DFT results

We ran r²SCAN+rVV10 on La2Co [#12] and found that its absorption of a small sphere in water (400 to 700 nm) is 13 μm²/μm³ and its absorption of a small sphere in water (700 to 1350 nm) is 4.4 μm²/μm³.
We ran r2SCAN meta-GGA on Y2Zn2Sn [#127] and found that its absorption of a small sphere in water (400 to 700 nm) is 16 μm²/μm³ and its absorption of a small sphere in water (700 to 1350 nm) is 5.0 μm²/μm³.